Computed values

Within r2SCAN ΔSCF on r2SCAN+rVV10 geometries, a surface Co atom (bonded to 9 Co, and to 2 C of the adsorbate; 0.2 Å above the adsorbate-free surface's top heavy atom) beside reacted EtI (split into C2H5 (on Co) and I (on Co)) on bare Co(0001) (coverage 1.19 per nm²) (remark: its lab check passed, but had no case like this; other products may be lower; about the mean of a spin-split line) is found to have an E_B(Co 2p3/2) − E_B(substrate Co 2p3/2) of -0.05 eV, a Co 2p3/2 BE shift from the substrate line (initial-state part only) of -0.16 eV and a relaxation contribution to the Co 2p3/2 chemical shift with respect to the substrate peak of 0.11 eV. A surface Co atom (bonded to 7 Si, and to W of the adsorbate; 0.6 Å below the adsorbate-free surface's top heavy atom) beside reacted W(CO)6 (split into C5O5W (on Co and Si) and CO (on Co)) on bare CoSi2(111), ending in a Si-Co-Si trilayer (coverage 0.91 per nm²) was studied in r2SCAN ΔSCF on r2SCAN+rVV10 geometries (remark: its lab check passed, but had no case like this; other products may be lower), where its E_B(Co 2p3/2) − E_B(substrate Co 2p3/2) equals -0.16 eV, its Co 2p3/2 BE shift from the substrate line (initial-state part only) equals -0.08 eV and its relaxation contribution to the Co 2p3/2 chemical shift with respect to the substrate peak equals -0.08 eV.